RaAl₂Br₆ (#146) / MS1 (remark: doubtful: it includes the strain energy of another functional's geometry) / formation energy from the elements -1.52 eV/atom
V₂GaC (#194), +2.4% uniaxial strain along [11-20] / DFT-LDA / atomic volume 11.5 Å³ per atom
SrYSi (#129) / MACE-MPA-0 (machine-learned potential) / lowest zone-center optical phonon frequency (negative if imaginary) 33.24 cm-1
Ta₃W₂Ru (#35) / r2SCAN meta-GGA / ρ 17.00 g cm⁻³ / average nearest-neighbor distance 2.693 Å / lattice parameter a 3.212 Å / unit-cell edge length b 4.623 Å / unit cell dimension c 13.31 Å / Ru-site bond length averaged over the 8 nearest neighbours 2.738 Å
MnNi (#51), on the lattice of MnPt / DFT (PBEsol) / net magnetic moment μ 0.00 μ_B/atom
ScIn₂N₃ (#164), -1% biaxial strain in the (0001) plane / MS2 / atomic volume 12.0 Å³ per atom
La₂SnSe (#166) / SCAN+rVV10 (remark: doubtful: it includes the strain energy of another functional's geometry) / formation energy from the elements -1.56 eV/atom
In3Al2As4Sb (R3m) / r2SCAN meta-GGA / ρ 4.968 g cm⁻³ / average nearest-neighbor distance 2.563 Å / lattice parameter a 4.254 Å / unit cell dimension c 52.44 Å / In-site bond length averaged over the 4 nearest neighbours 2.668 Å
Ag2HgHfSTe3 (Cm) / DFT (PBEsol) (remark: without LO-TO splitting) / highest phonon wavenumber at q = 0 (without LO–TO splitting) 353 cm-1
CdPbGe₂P₄ (#82) / PET-OMAD-S (machine-learned potential) / formation energy from the elements 0.08 eV/atom
AuBiO₂ (#12) / r2SCAN meta-GGA / lowest zone-center optical phonon frequency (negative if imaginary) 51.79 cm-1
Mg₂RhAu₄ (#139) / PET-OMat-S (machine-learned potential) (remark: without LO-TO splitting) / highest phonon wavenumber at q = 0 (without LO–TO splitting) 245 cm-1
HfZrO₄ (#119), -1.5% biaxial strain in the (001) plane / r2SCAN meta-GGA / computed minimum vertical band gap 5.003 eV
TaMnIrTl (#216) / rev-vdW-DF2 / average DOS within approximately ±0.4 eV of the Fermi level 0.683 states/eV per atom
RbFeTe2 (C2/c) / r2SCAN meta-GGA / net magnetic moment μ 0.00 μ_B/atom
Cd4ZnS4Se (R3m) / PET-OMat-S (machine-learned potential) / formation energy from the elements -0.66 eV/atom